Simulation summary

Within hybrid DFT (HSE06), a NiCo$_3$(100) slab (Pmmn) (7.9 Å slab) is found to have a work function of 4.4 eV. Os$_{\mathrm{Fe}}$ (next to 7 Fe, 3 Ni and 4 P) in NiFe$_2$P (P1) (1 out of 16) was studied in SevenNet-0 (machine-learned potential), where its substitution energy equals 0.7 eV. A (11-20) film of NiSn (about 14 Å thick, with Al for the outermost Sn) was studied in DFT (r2SCAN) (remark: doubtful), where its density of states within about 0.2 eV of the Fermi level equals 0.426 states/eV per atom. Within DFT (PBEsol), PtRh$_2$Mn$_3$ (P$\bar{3}$m1) is found to have an elastic constant C13 of 124.2 GPa, an elastic constant C33 of 352.4 GPa, an elastic constant C44 of 79.96 GPa, a largest spin moment on one atom of 3.704 μB, a Poisson's ratio (Hill average) of 0.306 and a longitudinal speed of sound in a polycrystal of 5.297 km/s. Within DFT (PBEsol), ScPt3Al2 (P63/mmc) is found to have a bulk modulus of 173 GPa. Within hybrid DFT (HSE06), a RuMnNbTi(110) slab (P4mm) (10.7 Å slab) is found to have a computed band gap of 0.0 eV. Within PET-MAD-S 1.6 (machine-learned potential), PdAuAgCu (P4mm) is found to have a shear modulus (Hill average) of 33.61 GPa, a Young's modulus (Hill average) of 92.42 GPa, an elastic constant C11 of 168.0 GPa, an elastic constant C12 of 87.60 GPa, an elastic constant C13 of 115.1 GPa and an elastic constant C33 of 135.6 GPa. Within DFT (r2SCAN), Sn$_{\mathrm{In}}$ in InZn$_3$Pt$_4$Sr$_2$ (P$\bar{4}$m2) (1 out of 4) is found to have a density of states within about 0.4 eV of the Fermi level of 0.344 states/eV per atom. Within DFT (PBEsol), the (10-10) surface of Ag3ZnAl6 (P-3m1) (5.1 Å film) is found to have a work function of 4.4 eV. an Au$_4$HfMg$_3$(110) slab (P4/mmm) (11.4 Å slab) was studied in DFT (r2SCAN), where its work function equals 4.1 eV. Within HSEsol, a Ga$_3$Co$_2$RhZr$_3$(10$\bar{1}$0) slab (P$\bar{6}$2m) (6.0 Å slab) is found to have a computed band gap of 0.0 eV. Ge substituting for Si in ZrSiO4 (I41/amd) (1 in 6) was studied in DFT (PBEsol), where its computed widest gap near the Fermi level equals 4.669 eV and its computed gap between filled and empty levels equals 4.669 eV. Measurements on undoped ZrSiO4 (body-centred tetragonal, I41/amd) find a band gap of 6.5 eV (approximate). Ca3Hf2TiIr3Ga3 (Imm2) was studied in hybrid DFT (HSE06), where its transverse speed of sound in a polycrystal equals 2.326 km/s and its elastic Debye temperature equals 299.4 K. Within DFT (PBEsol), V$_{\mathrm{Si}}$[0] in Fe$_4$Nb$_5$Si$_4$ (I4/m) (26-atom simulation cell, with respect to the elemental phases) (remark: doubtful) is found to have a defect formation energy of 4.2 eV. Within DFT (PBEsol), AlCd$_2$AgSe$_4$ (I$\bar{4}$2m) is found to have a bulk modulus of 56 GPa. a Rh$_2$UGe$_2$(100) slab (P4/nmm) (4.1 Å slab) was studied in mBEEF (remark: not the ground state; doubtful), where its work function equals 3.9 eV.